{"formula": "amorphous InGaZnO4 (cooled at 3 K/ps)", "case": "O atom (neighbours Ga at 1.80 Å (which has 4 O), Ga at 1.85 Å (4 O), In at 2.16 Å (6 O); 3.65 Å from the defect) at an O vacancy holding one H (charge +1; as H on metal; the missing O was bonded to 1 In, 1 Ga and 2 Zn; nearest metals Zn at 1.8 Å, In at 2.2 Å, Zn at 2.3 Å, Zn at 3.0 Å and Ga at 3.1 Å)", "xc": "r2SCAN meta-GGA", "remark": "such values missed their lab check; a learned potential made the glass", "¹⁷O quadrupolar coupling constant C_Q [MHz]": 5.25, "EFG asymmetry parameter η": 0.40}